Computed values

HgCdSn2S4 (#10) by PBEsol => enthalpy of formation -0.23 eV per atom
LiTaPt2 (P4/mmm) by LDA => enthalpy of formation -0.64 eV per atom
PbCd4S5 (R3m) by PBEsol => enthalpy of formation -0.54 eV per atom
CdMgZn2Ca2Ba (#160) by PET-OMAD-S (machine-learned potential) => enthalpy of formation -0.13 eV per atom
Cr2CN (#40) by TPSS (remark: doubtful: it includes the strain energy of another functional's geometry) => enthalpy of formation -0.30 eV per atom
Ti4Si2SnPb (#10) by MS0 => enthalpy of formation -0.24 eV per atom
AuFe (#123) by RPA@PBEsol (remark: doubtful: it includes the strain energy of another functional's geometry) => enthalpy of formation 0.05 eV per atom
Mn3Sn2S3Se2 (#160) by PBEsol => enthalpy of formation -0.24 eV per atom
Pt6V2B (#225) by PBEsol => enthalpy of formation -0.30 eV per atom
HfTi4C4P (I4/mmm) by MACE-MPA-0 (machine-learned potential) => enthalpy of formation -0.68 eV per atom
MgSr2BaTe4 (#10) by HSE06 (remark: doubtful: it includes the strain energy of another functional's geometry) => enthalpy of formation -1.64 eV per atom
V2MnPbK2O8 (#164) by LAK (remark: doubtful: it includes the strain energy of another functional's geometry) => enthalpy of formation -2.41 eV per atom